First-principles data

| Compound | Symmetry | Case | Theory | Remark | Result |
|---|---|---|---|---|---|
| amorphous ternary oxide containing indium and zinc in a mole ratio of 1 to 3 | - | Zn atom (bonded to 4 O; 3.70 Å from the defect) at an O vacancy holding one H (charge +1; as H on metal; the missing O was bonded to 1 In and 3 Zn; nearest metals Zn at 1.8 Å, In at 2.1 Å, Zn at 2.5 Å, Zn at 2.6 Å and Zn at 2.9 Å) | LAK on r2SCAN geometries | such values missed their lab check; a learned potential made the glass | ⁶⁷Zn quadrupolar coupling constant C_Q -23.3 MHz |
| Nb$_{2}$N | P$\bar{3}$1m | germanium diffusion by exchange with a vacancy, Nb-site species + V_Nb pair, chemical-potential range cut off by elemental precipitation or spontaneous vacancies, stability against other compounds not imposed | PBEsol on r2SCAN geometries | the same calculation in r2SCAN missed its lab check; diffusion in real samples may be far faster | diffusion activation energy at the equilibrium vacancy concentration under Nb-rich conditions 5.71 eV; diffusion activation energy at the equilibrium vacancy concentration under N-rich conditions 4.10 eV |
| amorphous ternary oxide containing indium and zinc in a mole ratio of 2 to 1 | - | Zn atom (bonded to 4 O; to 5 O without the defect; 2.26 Å from the defect) at interstitial H (charge +1; as a hydroxyl; nearest metals Zn at 2.3 Å, In at 2.6 Å, In at 2.7 Å, In at 2.8 Å and In at 3.0 Å) | r2SCAN meta-GGA | such values missed their lab check; a learned potential made the glass | ⁶⁷Zn quadrupolar coupling constant C_Q 30.3 MHz; EFG asymmetry parameter η 0.14 |
| the aqueous cleavage of the Si-N bond of Si(CH3)2(NH2)-NHSiH3 (a cluster model of SiCN) by HF with H3PO4 | - | 3 further explicit waters, etchant at 1 mol/L, its parts already together, associative path | r2SCAN-D4/SMD//B3LYP-D4 | this method missed its lab check; in ωB97M-V/SMD it lies below a neighboring minimum, so is no barrier from that side | Gibbs free energy of the second transition state (H transfer) relative to the separated reactants at 25 °C -31.4 kJ mol⁻¹ |
| GaN capped with SiO$_{2}$ on its polar surfaces | - | added F atom (bonded to 1 Ga at 1.78 Å; 0.9 Å into the amorphous SiO2 from the interface at the Ga face (0001) of GaN) at a Ga dangling bond (backed by three N) with added F (charge 0; at the interface at the Ga face (0001) of GaN) in a stack | r2SCAN ΔSCF on HSE06 geometries | atoms' shifts narrowly missed their lab check; one small model of the interface | F 1s BE referenced to the GaN VBM (calibrated to a single experimental peak) 682.31 eV |
| monoclinic HfO$_{2}$ | P2$_{1}$/c | substitutional sulfur impurity at the oxygen site complexed with a substitutional titanium impurity at the hafnium site (S$_\text{O}$–Ti$_\text{Hf}$), most stable configuration of each charge state | HSE06 hybrid DFT | the supercell may bias an open shell's anisotropy; its two charges lie on unlike sites or axes; not checked against measurements | CTL (0/-1) referenced to the valence band edge, cell volume changed hydrostatically by -1.5% 3.759 eV; CTL (0/-1) referenced to the valence band edge, cell volume changed hydrostatically by +1.5% 3.923 eV; Fermi level above E$_{V}$ at which the stable charge state changes between 0 and -1, with -2% biaxial strain in the (001) plane 4.232 eV; Fermi level above E$_{V}$ at which the stable charge state changes between 0 and -1, with +2% biaxial strain in the (001) plane 3.635 eV; CTL (0/-1) referenced to the valence band edge at -1% strain, uniaxial loading along [100] 3.866 eV; CTL (0/-1) referenced to the valence band edge at +1% strain, uniaxial loading along [100] 3.813 eV |
| Sr/Nb co-doped tetragonal ZrO$_{2}$ (P42/nmc) with 6.25% Sr and 12.5% Nb on the cation sites | - | relaxed lattice parameters and positions (zero stress), one Zr$_{26}$Nb$_{4}$Sr$_{2}$O$_{64}$ SQS, no configurational averaging | DFT-LDA | the same calculation in r2SCAN+rVV10 missed its lab check; the tetragonal cell is distorted, and is tetragonal only on average | ΔE relative to the polar Pca2_1 phase -0.6 meV per formula unit |
| HfZrO$_{4}$ | Pc | substitutional aluminum impurity at the zirconium site complexed with a substitutional gallium impurity at the hafnium site (Al$_\text{Zr}$–Ga$_\text{Hf}$), polar o-phase, (001) planes stacked Hf/Zr/Hf/Zr, q = -1, spin state S = 1/2, local symmetry ~C1 | PBEsol on HSE06 geometries | this charge is never the stable one | total aluminum spin population -0.01 electrons; total gallium spin population 0.00 electrons; total hafnium spin population 0.00 electrons; total oxygen spin population 1.02 electrons; total zirconium spin population -0.01 electrons |
| amorphous ternary oxide containing gallium and zinc in a mole ratio of 1 to 5 | - | O atom (bonded to 1 Ga and 2 Zn; to 1 Ga and 3 Zn without the defect; 3.16 Å from the defect) at an O vacancy holding one H (charge -1; as H on metal; the missing O was bonded to 2 Ga and 1 Zn; nearest metals Ga at 1.6 Å, Zn at 2.0 Å, Ga at 2.9 Å, Zn at 3.0 Å and Zn at 3.3 Å) | HSE06 on r2SCAN geometries | such values missed their lab check; a learned potential made the glass; metals trap two of the electrons, and in HSE06 such forms are almost never as stable as charge +1 | ¹⁷O quadrupolar coupling constant C_Q -3.18 MHz |
| bond scission of adsorbed HCHO that gives CH$_{2}$* and O* on rhodium (100) | - | - | RPBE//rev-vdW-DF2 | - | activation energy from the adsorbed reactant 1.05 eV; TS energy vs. gas-phase reactant 0.42 eV |
| zinc-blende BN | - | substitutional vanadium impurity at the boron site, charge -1, spin 3/2, about C3v symmetry, nucleus: N with 4 B at 1.56 to 1.59 Å, 3.01 Å from the atom with the most spin, mean of 3 alike | HSE06 hybrid DFT | - | ¹⁴N Fermi contact hyperfine constant 2.51 MHz; axial part b of the ¹⁴N hyperfine interaction (A∥ = a$_{iso}$ + 2b) 0.19 MHz; ¹⁴N quadrupole coupling constant e²qQ/h 0.21 MHz; EFG asymmetry parameter η 0.72; net unpaired spin inside the atomic Voronoi polyhedron 0.004 electrons; net s-electron spin within the atom's projector augmented-wave sphere 0.002 electrons |
| P substituting for Co at the coincidence interface of Si-terminated CoSi2(111) with N-terminated wurtzite AlN(000-1) | - | one solute atom per 1.10 nm², matched at 9:13 surface cells, rotated by 13.9°, AlN strained by 0.7% and 0.7% | r2SCAN meta-GGA | this method missed its lab check; an idealized interface, with no sites tried inside the AlN; the conductor would break within itself first | Rice-Wang change in cleavage work per impurity atom (negative when embrittling), impurity left on the CoSi$_{2}$ side of the cleaved interface -1.44 eV; ΔW$_{sep}$ (solute on the CoSi$_{2}$ fracture surface) -0.21 J m-2 |
| α-cristobalite SiO$_{2}$(101) surface with 4.9 single silanol groups per nm² | - | band of the bend of OH bonded to Si (mixed with the Si-O stretch of OH bonded to Si; motion of the slab's own bonds; the higher in wavenumber of 2 such; one mode per cell) at the reacting site before the step O-SiMe3* + [AlMe2(OiPr)]2 → O-Al2Me3(OiPr)2* + SiMe4 (earlier: SiMe3(NMe2) binds at O-H and loses NMe2 as HNMe2), cell area 1.6 nm² | rev-vdW-DF2 | such values missed their lab check in r2SCAN+rVV10 | harmonic vibrational wavenumber ν̃ 951 cm^-1 |
| Si(CF$_{3}$)(OH)$_{2}$-OSiH$_{3}$ + F⁻ Si-O bond-cleavage step in water, on a cluster model of a low-κ film or silane monolayer | - | associative pathway, 3 additional explicit waters, etchant concentration 1 mol/L | PBE0-D3(BJ)/SMD//B3LYP-D4 | this method missed its lab check | activation free energy at 25 °C (largest rise from the reactants or any earlier minimum) 69.3 kJ mol⁻¹; log₁₀(k$_{TST}$/s⁻¹) per bond (25 °C, [etchant] = 1 M) 0.6 |
| gaseous SiH3(OCH2CF3) | - | name: (2,2,2-trifluoroethoxy)silane | binary-encounter-Bethe (BEB) theory on G0W0 levels//ωB97X-D3(BJ) | not checked against measurements | total electron ionization cross section at 12 eV 0.0313 Å²; total electron ionization cross section at 15 eV 0.657 Å²; total electron ionization cross section at 20 eV 2.73 Å²; total electron ionization cross section at 30 eV 6.82 Å²; total electron ionization cross section at 50 eV 10.9 Å²; total electron ionization cross section at 70 eV 12.3 Å² |
| α-quartz GeO$_{2}$ | P3$_{1}$21 | substitutional hafnium impurity at the germanium site complexed with a substitutional phosphorus impurity at the germanium site (Hf$_\text{Ge}$–P$_\text{Ge}$), charge +1, C1 symmetry, local vibrational mode: the 9th highest of 9, in a phonon gap | r2SCAN meta-GGA | its lab check passed, but had no case like this | ω$_{harm}$ 369 cm^-1 |
| gaseous GeBrI3 | - | name: bromotriiodogermane | binary-encounter-Bethe (BEB) theory on G0W0 levels//ωB97X-D3(BJ) | not checked against measurements | peak position of the electron-impact ionization cross section 54 eV |
| the transition state of the gas-phase protolysis MoO2(acac)2 + HI → MoO2(acac)I + Hacac | - | singlet path; Hacac: acetylacetone (enol), acac: acetylacetonate | ωB97X-D3(BJ) | - | breaking Mo–O bond length 1.96 Å; Mayer bond order of the breaking Mo–O bond 0.66; breaking H–I bond length 2.10 Å; Mayer bond order of the breaking H–I bond 0.42; Mo-I distance (forming bond) 4.10 Å; MBO(Mo···I) for the bond being formed 0.10 |
| bare, unpassivated (110) NiAl | - | surface Al atom (bonded to 6 Ni and 4 Al, and to Cl and W of the adsorbate; 0.1 Å above the adsorbate-free surface's top heavy atom) beside intact adsorbed WCl6, surface coverage 1.08 nm⁻² | r2SCAN ΔSCF on r2SCAN+rVV10 geometries | its lab check passed, but had no case like this; partly dissociated, with a bond stretched by over 18%; may be in another magnetic state; at best metastable, as a reacted form is lower | Al 2p3/2 binding energy shift relative to the substrate peak 0.39 eV; initial-state part of BE(Al 2p3/2) − BE(substrate Al 2p3/2) 0.45 eV; Al 2p3/2 final-state shift vs. the substrate line -0.06 eV |
| baddeleyite (ZrO$_{2}$) | - | carbon at an interstitial site (C$_\text{i}$) | r2SCAN with HSE06 band edges | a lower state may be missing | ZPL energy for hole capture by the -2 charge state 3.42 eV; E$_{rel}$ (h⁺ capture at q = -2) 1.17 eV; luminescence band width at 300 K for capture of a hole by the defect with charge -2 0.69 eV |
| TaSi2 | P6222 | C migration by the interstitial mechanism | r2SCAN+rVV10 on rescaled r2SCAN geometries | not checked against measurements | diffusion barrier along [001] without ZPE correction 0.79 eV; diffusion barrier along [001] with r2SCAN zero-point correction 0.75 eV |
| TiAl$_{3}$ | I4/mmm | D022 structure, [001] tensile loading, all other stress components relaxed to zero | r2SCAN meta-GGA | past the first instability in r2SCAN | transverse strain along [100] at 22.5% tensile strain -1.4 %; transverse strain along [100] at 25% tensile strain -1.5 %; transverse strain along [100] at 27.5% tensile strain -1.5 %; transverse strain along [100] at 30% tensile strain -1.5 %; transverse strain along [100] at 32.5% tensile strain -1.6 % |
| ($\bar{2}$01) slab in vacuum with 6 cation layers cleaved from bulk θ-Al$_{2}$O$_{3}$ (space group C2/m) | - | planes indexed in a 11.8 × 2.9 × 5.6 Å lattice, (2×1) surface mesh, loading of 2 HF/41 Å² on each face | LDA on r2SCAN+rVV10 geometries | not checked against measurements; sensitive to the arrangement of H | abs. face-to-face vacuum-level offset 0.00 eV |
| a-InGaZnO$_{4}$ (6.9 OH/nm²) | - | N atom (bonded to 2 C and In, and to Ga of the surface; one of 2 alike) of intact adsorbed In(NMe2)3, surface coverage 0.86 nm⁻² | r2SCAN+rVV10 | one small patch, and a learned potential made the glass; the surface is metastable, as it has a lower form | shortest N-C bond distance 1.46 Å; longest N-C bond distance 1.48 Å; d_N-In 2.22 Å; bond length between adsorbate N and surface Ga 2.02 Å; height relative to the topmost heavy atom of the surface before adsorption 0.9 Å |